Computed values

Within r2SCAN meta-GGA, Sc2PdPt3Si4 [P-4m2, #115] is found to have an ε″ (interband, 0.5 eV) of 52, an ε″ (interband, 0.75 eV) of 21, an ε″ (interband, 1 eV) of 17, an ε″ (interband, 1.25 eV) of 19, an ε″ (interband, 1.5 eV) of 18 and an ε″ (interband, 2 eV) of 13.
Within r2SCAN meta-GGA, La2Sc2Ge2C [I4/mmm, #139] is found to have an ε″ (interband, 0.5 eV) of 19, an ε″ (interband, 0.75 eV) of 19, an ε″ (interband, 1 eV) of 15, an ε″ (interband, 1.25 eV) of 22, an ε″ (interband, 1.5 eV) of 23 and an ε″ (interband, 2 eV) of 13.
Co2FeSi [P4/mmm, #123] was studied in r2SCAN meta-GGA, where its ε″ (interband, 0.5 eV) equals 24, its ε″ (interband, 0.75 eV) equals 11, its ε″ (interband, 1 eV) equals 8.9, its ε″ (interband, 1.25 eV) equals 11, its ε″ (interband, 1.5 eV) equals 13 and its ε″ (interband, 2 eV) equals 23.
Within r2SCAN meta-GGA, LiPrGe [P-62m] is found to have an ε″ (interband, 3 eV) of 12 and an ε″ (interband, 5 eV) of 8.3.
Within r2SCAN meta-GGA, Ti3Rh2In3 [P-62m, #189] is found to have an ε″ (interband, 3 eV) of 16 and an ε″ (interband, 5 eV) of 9.6.
Ni5As4 [C2/m, #12] was studied in r2SCAN meta-GGA, where its ε″ (interband, 0.5 eV) equals 93, its ε″ (interband, 0.75 eV) equals 57, its ε″ (interband, 1 eV) equals 42, its ε″ (interband, 1.25 eV) equals 30, its ε″ (interband, 1.5 eV) equals 25 and its ε″ (interband, 2 eV) equals 17.
Y2CuAu3Ge4 [P-4m2, #115] was studied in r2SCAN meta-GGA, where its ε″ (interband, 3 eV) equals 13 and its ε″ (interband, 5 eV) equals 8.0.
Hf5Sn3 [P63/mcm, #193] was studied in r2SCAN meta-GGA, where its ε″ (interband, 3 eV) equals 13 and its ε″ (interband, 5 eV) equals 9.7.